wurtzite-structure AlN containing 12.5 at.% calcium and 12.5 at.% silicon relative to total cations, stress-free, one quasi-random Al36Ca6Si6N48 cell, single domain; LDA (remark: not checked against measurements); piezoelectric constant e33 1.57 C/m²; piezoelectric constant e31 -0.59 C/m²; piezoelectric constant e15 -0.41 C/m²; piezoelectric constant e31,f of a clamped film -1.17 C/m²
scandium-doped wurtzite GaN (4.17% of cation sites), stress-free, one quasi-random Ga46Sc2N48 cell, single domain; GGA-PBEsol (remark: not checked against measurements); piezoelectric constant e33 0.83 C/m²; piezoelectric constant e31 -0.44 C/m²; piezoelectric constant e15 -0.29 C/m²; piezoelectric constant e31,f of a clamped film -0.66 C/m²
wurtzite Al$_{0.67}$Sc$_{0.33}$N co-doped with Si on 2.08% of cation sites and C on 2.08% of anion sites, stress-free, one quasi-random Al31Sc16SiCN47 cell, single domain; r2SCAN+rVV10 (remark: not checked against measurements); piezoelectric constant e33 2.55 C/m²; piezoelectric constant e31 -0.77 C/m²; piezoelectric constant e15 -0.24 C/m²; piezoelectric constant e31,f of a clamped film -2.40 C/m²
HfO$_2$ (polar orthorhombic, No. 29) doped with Gd and Nb on 3.12% and 3.12% of the cation sites respectively, stress-free, one quasi-random Hf30GdNbO64 cell, single domain, axis 1 the long one and 3 along the polarization as counted from fluorite; r²SCAN (remark: not checked against measurements); piezoelectric constant e33 -1.34 C/m²; piezoelectric constant e31 -2.02 C/m²; piezoelectric constant e32 -1.53 C/m²; piezoelectric constant e15 -0.31 C/m²; piezoelectric constant e24 0.67 C/m²
wurtzite AlN with Mg on 16.7% of the cation sites and Ti on 16.7% of the cation sites, stress-free, one quasi-random Al32Mg8Ti8N48 cell, single domain; r2SCAN+rVV10 (remark: not checked against measurements); piezoelectric constant e33 1.90 C/m²; piezoelectric constant e31 -0.59 C/m²; piezoelectric constant e15 -0.23 C/m²; piezoelectric constant e31,f of a clamped film -1.48 C/m²
wurtzite GaN with Sr on 4.17% of the cation sites and Hf on 4.17% of the cation sites, stress-free, one quasi-random Ga44Sr2Hf2N48 cell, single domain; GGA-PBEsol (remark: not checked against measurements); piezoelectric constant e33 0.93 C/m²; piezoelectric constant e31 -0.43 C/m²; piezoelectric constant e15 -0.30 C/m²; piezoelectric constant e31,f of a clamped film -0.72 C/m²
polar orthorhombic (Pca21) ZrO$_2$ with Si on 6.25% of the cation sites, (001) film at -1% biaxial strain, one quasi-random Zr30Si2O64 cell, single domain, axis 1 the long one and 3 along the polarization as counted from fluorite; LDA (remark: not checked against measurements); piezoelectric constant e33 -1.41 C/m²; piezoelectric constant e31 -0.80 C/m²; piezoelectric constant e32 -1.69 C/m²; piezoelectric constant e15 -0.07 C/m²; piezoelectric constant e24 1.12 C/m²
wurtzite AlN with Sc on 50% of the cation sites, stress-free, one quasi-random Al24Sc24N48 cell, single domain; HSE; piezoelectric constant e33 3.91 C/m²; piezoelectric constant e31 -0.90 C/m²; piezoelectric constant e15 -0.11 C/m²; piezoelectric constant e31,f of a clamped film -5.47 C/m²
Hf$_{0.5}$Zr$_{0.5}$O$_2$:Ge (polar orthorhombic, Pca2_1) with Ge on 3.12% of cation sites and 3.12% of O sites vacant, the vacancies uncompensated, stress-free, one quasi-random Zr16Hf15GeO62 cell, single domain, axis 1 the long one and 3 along the polarization as counted from fluorite; r2SCAN+rVV10 (remark: not checked against measurements); piezoelectric constant e33 -1.54 C/m²; piezoelectric constant e31 -1.56 C/m²; piezoelectric constant e32 -1.78 C/m²; piezoelectric constant e15 -0.23 C/m²; piezoelectric constant e24 0.67 C/m²
indium-doped wurtzite AlN (8.33% of cation sites), (0001) film at -2% biaxial strain, one quasi-random Al44In4N48 cell, single domain; GGA-PBEsol (remark: not checked against measurements); piezoelectric constant e33 1.16 C/m²; piezoelectric constant e31 -0.74 C/m²; piezoelectric constant e15 -0.50 C/m²; piezoelectric constant e31,f of a clamped film -1.05 C/m²
polar orthorhombic (Pca21) Hf0.5Zr0.5O2 with La on 6.25% of the cation sites, Si on 3.12% of the cation sites and compensating vacancies on 1.56% of the O sites, stress-free, one quasi-random Zr15Hf14La2SiO63 cell, single domain, axis 1 the long one and 3 along the polarization as counted from fluorite; r²SCAN (remark: not checked against measurements); piezoelectric constant e33 -1.01 C/m²; piezoelectric constant e31 -1.29 C/m²; piezoelectric constant e32 -1.42 C/m²; piezoelectric constant e15 0.00 C/m²; piezoelectric constant e24 0.75 C/m²
wurtzite AlN with Y on 8.33% of the cation sites, with the dopants filling adjacent basal planes in turn, stress-free, Al44Y4N48 cell, single domain; GGA-PBEsol (remark: not checked against measurements); piezoelectric constant e33 1.63 C/m²; piezoelectric constant e31 -0.60 C/m²; piezoelectric constant e15 -0.42 C/m²; piezoelectric constant e31,f of a clamped film -1.21 C/m²
HfO$_2$:Sc (Pca2₁, 6.25% cation-site substitution, 1.56% of O sites vacant for charge balance), (111) film at -1% biaxial strain, one quasi-random Hf30Sc2O63 cell, single domain, axis 1 the long one and 3 along the polarization as counted from fluorite; GGA-PBEsol (remark: not checked against measurements); piezoelectric constant e33 -1.26 C/m²; piezoelectric constant e31 -1.11 C/m²; piezoelectric constant e32 -1.30 C/m²; piezoelectric constant e15 -0.14 C/m²; piezoelectric constant e24 0.67 C/m²
wurtzite-structure GaN containing 4.17 at.% magnesium and 4.17 at.% tin relative to total cations, stress-free, one quasi-random Ga44Mg2Sn2N48 cell, single domain; r2SCAN+rVV10 (remark: not checked against measurements); piezoelectric constant e33 0.87 C/m²; piezoelectric constant e31 -0.46 C/m²; piezoelectric constant e15 -0.33 C/m²; piezoelectric constant e31,f of a clamped film -0.68 C/m²
HfO$_2$ (polar orthorhombic, No. 29) doped with Al and Ta on 3.12% and 3.12% of the cation sites respectively, stress-free, one quasi-random Hf30AlTaO64 cell, single domain, axis 1 the long one and 3 along the polarization as counted from fluorite; r²SCAN (remark: not checked against measurements); piezoelectric constant e33 -1.40 C/m²; piezoelectric constant e31 -2.32 C/m²; piezoelectric constant e32 -1.59 C/m²; piezoelectric constant e15 -0.40 C/m²; piezoelectric constant e24 0.65 C/m²
orthorhombic Pca21 HfO$_2$ in which Al atoms clustered next to one another take 12.5% of the metal sites and 3.12% of the O atoms are removed to balance the charge, stress-free, Hf28Al4O62 cell, single domain, axis 1 the long one and 3 along the polarization as counted from fluorite; HSE (remark: not checked against measurements); piezoelectric constant e33 -1.44 C/m²; piezoelectric constant e31 -1.76 C/m²; piezoelectric constant e32 -1.04 C/m²; piezoelectric constant e15 -0.30 C/m²; piezoelectric constant e24 0.39 C/m²
wurtzite-structure AlN containing 25 at.% magnesium and 12.5 at.% tantalum relative to total cations, (0001) film at -2% biaxial strain, one quasi-random Al30Mg12Ta6N48 cell, single domain; GGA-PBEsol (remark: not checked against measurements); piezoelectric constant e33 1.56 C/m²; piezoelectric constant e31 -0.68 C/m²; piezoelectric constant e15 -0.45 C/m²; piezoelectric constant e31,f of a clamped film -1.34 C/m²
ZrO$_2$:Tm (Pca2₁, 18.8% cation-site substitution, 4.69% of O sites vacant for charge balance), stress-free, one quasi-random Zr26Tm6O61 cell, single domain, axis 1 the long one and 3 along the polarization as counted from fluorite; r2SCAN+rVV10 (remark: not checked against measurements; the polar phase is strongly distorted; functionals disagree widely); piezoelectric constant e33 -0.08 C/m²
wurtzite-structure GaN containing 8.33 at.% calcium and 8.33 at.% silicon relative to total cations, stress-free, one quasi-random Ga40Ca4Si4N48 cell, single domain; LDA (remark: not checked against measurements); piezoelectric constant e33 0.84 C/m²; piezoelectric constant e31 -0.43 C/m²; piezoelectric constant e15 -0.36 C/m²; piezoelectric constant e31,f of a clamped film -0.69 C/m²
wurtzite-structure AlN containing 16.7 at.% calcium and 16.7 at.% zirconium relative to total cations, (0001) film at +2% biaxial strain, one quasi-random Al32Ca8Zr8N48 cell, single domain; r²SCAN (remark: not checked against measurements); piezoelectric constant e33 2.14 C/m²; piezoelectric constant e31 -0.53 C/m²; piezoelectric constant e15 -0.17 C/m²; piezoelectric constant e31,f of a clamped film -1.74 C/m²
wurtzite GaN with Yb on 4.17% of the cation sites, stress-free, one quasi-random Ga46Yb2N48 cell, single domain; r²SCAN (remark: not checked against measurements); piezoelectric constant e33 0.82 C/m²; piezoelectric constant e31 -0.43 C/m²; piezoelectric constant e15 -0.29 C/m²; piezoelectric constant e31,f of a clamped film -0.65 C/m²
polar orthorhombic (Pca21) HfO2 with Y on 6.25% of the cation sites and compensating vacancies on 1.56% of the O sites, stress-free, one quasi-random Hf30Y2O63 cell, single domain, axis 1 the long one and 3 along the polarization as counted from fluorite; LDA (remark: not checked against measurements); piezoelectric constant e33 -1.40 C/m²; piezoelectric constant e31 -1.02 C/m²; piezoelectric constant e32 -1.31 C/m²; piezoelectric constant e15 -0.11 C/m²; piezoelectric constant e24 0.68 C/m²
wurtzite-structure Al$_{0.67}$Sc$_{0.33}$N containing 4.17 at.% calcium and 4.17 at.% silicon relative to total cations, stress-free, one quasi-random Al28Sc16Si2Ca2N48 cell, single domain; HSE (remark: not checked against measurements); piezoelectric constant e33 2.36 C/m²; piezoelectric constant e31 -0.65 C/m²; piezoelectric constant e15 -0.28 C/m²; piezoelectric constant e31,f of a clamped film -2.14 C/m²
wurtzite-structure ZnO containing 16.7 at.% sodium and 16.7 at.% gallium relative to total cations, stress-free, one quasi-random Zn32Na8Ga8O48 cell, single domain; r²SCAN (remark: not checked against measurements); piezoelectric constant e33 1.13 C/m²; piezoelectric constant e31 -0.53 C/m²; piezoelectric constant e15 -0.43 C/m²; piezoelectric constant e31,f of a clamped film -1.12 C/m²